| formula | system | method | shear modulus (VRH average) [GPa] | E_Hill [GPa] | energy relative to the unstrained structure [meV per atom] | polycrystalline Poisson's ratio ν (Hill average) | longitudinal wave speed cL in a polycrystal [km/s] | lab value |
|---|---|---|---|---|---|---|---|---|
| zinc-blende ZnS | uniaxial strain ε = -1.5% along [111] | PBEsol | 34.47 | 90.74 | 1.941 | 0.316 | 5.490 | unstrained ZnS (cubic, F-43m): shear modulus 33 GPa (293 K, polycrystal average from single-crystal data); unstrained ZnS (sphalerite, F-43m): Poisson's ratio 0.29 (CVD material), longitudinal speed of sound 5.31 km/s; unstrained ZnS (zincblende, F-43m): Young's modulus 75 GPa |